Calculated properties

Compound, Symmetry, Case, Theory, Remark, Result
Co3ZrSc2, "P4/mmm, #123", -, hybrid DFT (HSE06), -, calculated bandgap energy 0.00 eV
ordered In0.125Al0.875P0.125As0.875, "Cm, #8", "neutral antisite phosphorus on the arsenic sublattice (PAs) (site 4 of 5), supercell size: 32 atoms", DD-RSH-CAM, -, calculated max. energy gap near EF 2.113 eV; calculated ε(lowest unoccupied) − ε(highest occupied) 2.113 eV
VNb8, "I4/mmm, #139", "neutral niobium vacancy (Vac(Nb)) (8-fold site), vanadium-rich, 27 atoms/cell", DFT-LDA, doubtful: it includes the strain energy of another functional's geometry, formation energy 3.25 eV
BiMgPd4Mn2, "C2/m, #12", -, DFT (PBEsol), -, density of states within about 0.4 eV of the Fermi energy 0.448 states/eV per atom; spin polarization P close to the Fermi level -12.99 %; highest spin moment of any atom 3.985 Bohr magnetons
Ga2Ir2Ta2Zr(10-11), "R-3m, #166", 11.1 Å slab, HISS, doubtful: it includes the strain energy of another functional's geometry, surface energy σ 2.63 J/m2
SnPbMgSe3(11-20), "P3m1, #156", 10.3 Å slab, DFT (r2SCAN), -, ionisation energy 4.64 eV
Pt2Fe2V, -, "thin (001)-oriented layer, t_film ≈ 8 Å, surface ∥ parent {110}_tet, Ir replacing the outermost Pt", DFT (r2SCAN), doubtful, magnetization M 1.05 μ_B/atom
CdZn3Se4, Cm, "Cu substituting for Cd, 1 in 4", DFT (PBEsol), doubtful, total spin magnetic moment of the cell 0.468 Bohr magnetons; highest spin moment of any atom 0.134 Bohr magnetons
In2Sc3YN6, "P-3m1, #164", "tin substituting for indium (SnIn), substitution level 1/8", PET-MAD-S 1.6+D3(BJ) (machine-learned potential), -, substitutional energy 0.20 eV
Ti2Ge(001), "I4/mmm, #139", 7.1 Å slab, hybrid DFT (HSE06), -, calculated bandgap energy 0.00 eV
La6CaTe8, "I4/mmm, #139", "neutral tellurium vacancy (VTe) (5-fold site), 30-atom supercell, elemental reference states", hybrid DFT (HSE06), doubtful: it includes the strain energy of another functional's geometry, formation energy 4.39 eV
SrAu8Ag3, Cm, "Zn substituting for Ag (next to 3 Ag, 12 Au and 1 Sr), 1 in 9", hybrid DFT (HSE06), -, density of states within about 0.4 eV of the Fermi energy 0.220 states/eV per atom